At the HSE03 level, La4Sc (R-3m) (at 2 GPa) shows a density of states within about 0.2 eV of the Fermi level of 1.234 states/eV per atom.
According to PBEsol+D3(BJ), Ba2 In3 Mg1 (#8) has a density of states within about 0.2 eV of the Fermi level of 0.555 states/eV per atom.
According to DFT-LDA, NbSi2 (Cmcm) (-1.2% biaxial strain in the (001) plane) has a density of states within about 0.2 eV of the Fermi level of 0.427 states/eV per atom.
At the r2SCAN meta-GGA level, Sc1 Ti5 (#189) shows a density of states within about 0.2 eV of the Fermi level of 0.899 states/eV per atom.
At the HLE17 level, Bi1 In1 (#129) (under +1.5% shear between [100] and [001]) shows a density of states within about 0.2 eV of the Fermi level of 0.265 states/eV per atom and a mean Fermi velocity of 6.564 10⁵ m/s.
At the optB86b-vdW level, Cr3Si-type Nb$_3$Si shows a density of states within about 0.2 eV of the Fermi level of 1.360 states/eV per atom.
According to r2SCAN meta-GGA, Ag1 Hf4 N2 Sn1 (#187) has a density of states within about 0.2 eV of the Fermi level of 0.360 states/eV per atom.
At the r2SCAN meta-GGA level, Ca2AsSb2 (Immm) shows a density of states within about 0.2 eV of the Fermi level of 0.248 states/eV per atom.
According to DFT-LDA, La1 O2 (#139) (at the lattice parameters of LaN$_2$) has a density of states within about 0.2 eV of the Fermi level of 0.276 states/eV per atom and a mean Fermi velocity of 7.356 10⁵ m/s.
At the r2SCAN meta-GGA level, Pd1 V5 (#65) (-1.5% [001] uniaxial strain) shows a density of states within about 0.2 eV of the Fermi level of 0.841 states/eV per atom, an energy relative to the unstrained cell of 1.881 meV/atom and a uniaxial stress, positive in tension of -3.270 GPa.
According to r2SCAN+SOC, Pt3Li2 (P-3m1) (on the lattice of Pt3Ag2) has a density of states within about 0.2 eV of the Fermi level of 0.390 states/eV per atom.
According to HSE06 hybrid DFT, Al1 Ni1 (#191) has a density of states within about 0.2 eV of the Fermi level of 0.275 states/eV per atom.
According to r2SCAN+SOC, Hf1 Mo4 Ta1 (#65) has a density of states within about 0.2 eV of the Fermi level of 0.507 states/eV per atom.
At the DFT (PBEsol) level, MnPd7 (Fm-3m) (on the lattice of MnFe7) (remark: doubtful: two programs disagree under PBEsol) shows a density of states within about 0.2 eV of the Fermi level of 1.083 states/eV per atom, a spin polarisation near the Fermi level of 10.06 % and a largest spin moment on one atom of 2.881 μB.
According to SCAN, As1 La1 Ti1 (#129) has a density of states within about 0.2 eV of the Fermi level of 0.860 states/eV per atom.
According to HSE06 hybrid DFT, FeIr2Rh (I-4m2) (at 6 GPa) has a density of states within about 0.2 eV of the Fermi level of 0.442 states/eV per atom, a spin polarisation near the Fermi level of 5.51 % and a largest spin moment on one atom of 3.584 μB.